First-principles data

When the reaction Zn-O + H2O → Zn-OH + H-O of one molecule with one Zn-O bond in a-InGaZnO$_{4}$ (at one 2.05 Å bond picked for a low transition state, with the attacked Zn bonded to 4 O, and the leaving O to 2 Ga and 2 Zn at angles of 99°, 113° and 126° to the bond, with the molecule beside it, before it reacts) is calculated with r2SCAN+rVV10 (remark: a learned potential made the glass; other bonds change too), the distance from the attacked Zn to the leaving O is 2.16 Å, the distance from the attacked Zn to the molecule's O is 2.00 Å, the distance from the molecule's O to the transferred H is 1.04 Å and the distance from the leaving O to the transferred H is 3.82 Å.
We ran rev-vdW-DF2 on CH$_{3}$CH$_{2}$CH$_{2}$* dissociation to CH$_{3}$CH$_{2}$CH* + H* over Si-terminated TiSi(210) (lattice constants b < c < a) (remark: this method missed its lab check; the barrier may be too low, as DFT didn't follow the whole path) and found that its activation barrier from the adsorbed reactant is 0.68 eV.
We ran PBEsol + Boltzmann transport with a constant mean free path on In$_{2}$PdCa (Cmcm) (r2SCAN-optimized geometry with lattice parameters a < c < b) (remark: not checked against measurements) and found that its transverse orbital magnetoresistance Δρ/ρ (averaged over three axes, with field times mean free path at 100 T nm) is 2.8 %, its transverse orbital magnetoresistance Δρ/ρ (averaged over three axes, with field times mean free path at 1000 T nm) is 57 %, its longitudinal orbital magnetoresistance Δρ/ρ (averaged over three axes, with field times mean free path at 100 T nm) is 1.1 % and its longitudinal orbital magnetoresistance Δρ/ρ (averaged over three axes, with field times mean free path at 1000 T nm) is 22 %.
We ran scalar-relativistic Hartree-Fock on a free pair of neutral rhodium and bismuth atoms (zero of energy at infinitely separated atoms, lowest electronic state obtained) (remark: not checked against measurements) and found that its interaction energy (0.4 Å apart) is 8329.1 eV, its interaction energy (0.45 Å apart) is 5827.7 eV, its interaction energy (0.5 Å apart) is 4212.1 eV, its interaction energy (0.6 Å apart) is 2362.6 eV, its interaction energy (0.7 Å apart) is 1373.9 eV and its interaction energy (0.8 Å apart) is 817.9 eV.
When the gas-phase dissociative electron attachment e⁻ + SnH2(OMe)2 → SnH2(OMe)⁻ + OCH3 is calculated with PBE0-D3(BJ)//ωB97X-D3(BJ) (remark: not checked against measurements), the thermochemical threshold energy at 0 K is 1.00 eV.
We ran RPBE on diffusion of the Si self-interstitial along the coincidence interface of B20 CoSi(001) with Ta-terminated WC-type TaN(0001) (8:21 surface unit cells, twist angle 0°, in-plane strain in TaN of -0.5% and -1.5%) (remark: the same calculation in r2SCAN missed its lab check; an idealized interface; a path might leave an antisite behind; not relaxed in its magnetic state; the interface was relaxed in a higher electronic state) and found that its migration barrier (along [100]) is 1.77 eV and its migration barrier (along [010]) is 1.77 eV.
We ran harmonic transition-state theory on optB88-vdW//rev-vdW-DF2 on SiHCH$_{3}$(ads) → CH$_{3}$(ads) + SiH(ads) on CoSi$_{2}$(111) with Si termination (remark: the same calculation in rev-vdW-DF2 missed its lab check on barriers) and found that its log10 of the forward rate constant in s⁻¹ (200 °C) is -2.0, its log10 of the forward rate constant in s⁻¹ (300 °C) is 0.5, its log10 of the forward rate constant in s⁻¹ (400 °C) is 2.2 and its log10 of the backward rate constant in s⁻¹ (300 °C, per site at unit coverages) is 2.8.
When CF2 adsorbed on hydroxylated monoclinic ZrO2(-111), with 4.5 bridging OH per nm² (coverage 0.75 per nm², reacted: split into CHOF (with OH from the surface, on Zr) and F (on Zr), 1 C-F bond opened) is calculated with HSE06-D3//r2SCAN+rVV10 (remark: not checked against measurements; other products may be lower), the reactive adsorption energy from the gas (negative if exothermic) is -1.97 eV.